1. NaLiC12 (sodium lithium carbide) (P-6m2), spin-orbit: if heavy: linear response in r2SCAN electron-phonon coupling strength 0.37
2. HoScRu2B4 (Pmn21): r²SCAN (remark: 4f moments left out) magnetization M 0.0 μB per atom
3. LiGaGeO4 (P4122): HSE06 with spin-orbit coupling where it matters CBM effective mass 0.35 m0
4. Cs2 In2 S3 Te1 (C2/c): r2SCAN+rVV10 incompressibility 22 GPa
5. As1 Mn1 O6 Y1 (P312), temperature: 300: r²SCAN (remark: without scattering by spins) lattice thermal conductivity along the most conductive direction at 300 K (BTE, r2SCAN) 15.19 W/mK, isotopically pure average lattice thermal conductivity at 300 K (r2SCAN, BTE) 13.99 W/mK, lattice thermal conductivity along the a axis at 300 K from the Boltzmann transport equation with r2SCAN 15.19 W/mK, phonon thermal conductivity along b at 300 K from r²SCAN Boltzmann transport calculations 15.19 W/mK, lattice thermal conductivity κ_L in the c direction at 300 K from the phonon BTE with the r2SCAN functional 11.55 W/mK
6. intermetallic MgNi2Al (Fm-3m): r2SCAN, Reuss's bound at 300 K bulk modulus (Reuss bound) at 300 K calculated with r²SCAN 128.4 GPa
7. C6 F2 Rb3 (P-3m1): r²SCAN modulus of rigidity 42 GPa, elastic modulus (E) 104 GPa
8. Sr2Ni5Ge3 (R-3m): r²SCAN incompressibility 90 GPa
9. B2 Co1 O6 Sc1 (R-3), (10-17) surface, no spin: r²SCAN (remark: may be polar) surface energy 1.8 J m⁻²
10. CdZn2(CN2)3 (F222): r²SCAN magnetization M 0.0 μB per atom
11. AlTiTaO6 (aluminum titanium tantalum oxide) (P4_2nm): the RPA on the rivals' mixture (on r2SCAN's orbitals) energy relative to the competing phase assemblage in the random-phase approximation 20 meV/atom
12. Ga4NbO8 (gallium niobium oxide) (C2/m): r²SCAN incompressibility 165 GPa
13. Cs2BiVO6 (cesium bismuth vanadium oxide) (Pnma): r²SCAN cell volume per atom 20 Å³ per atom
14. B1 HfC: r²SCAN E_f -1.1 eV per atom [measured: formation enthalpy -225.9 kJ/mol (cubic, 298 K)]
15. MnCr2O6 (manganese chromium oxide) (P4_2/mnm): r²SCAN cell volume per atom 9 Å³ per atom
16. As16 Ba4 Ga4 K3 Mn12 (P-3m1): r²SCAN computed energy gap 0.0 eV
17. langasite-type Sr3Fe3NbSi2O14: r2SCAN+U modulus of rigidity 36 GPa, elastic modulus (E) 96 GPa
18. Rb11Ag3O5 (rubidium silver oxide) (C2/m): r2SCAN+rVV10, for the best-conducting or the mean polarisation energy of the lowest-lying plasmon mode for the most conducting or the mean polarization 1.85 eV
19. LaY2C4 (lanthanum yttrium carbide) (C2/m), (1 1 1) surface: r2SCAN+rVV10 surface energy 1.1 J m⁻²
20. Sr3Pd2O5 (Immm): r2SCAN+rVV10 cell volume per atom 14 Å³ per atom
21. B1 O4 Ta1 (I4_1/a): HSE06 computed energy gap 4.7 eV
22. Al2 O8 P2 S6 W3 (P321): r²SCAN r2SCAN-calculated ε_inf 5.71
23. AcAuO2 (actinium gold oxide) (R-3m): r2SCANh, of the electrons alone, at long wavelengths optical birefringence 0.009, refractive index 2.037
24. As1 P1 Si1 Zn1 (I2_12_12_1): r²SCAN incompressibility 85 GPa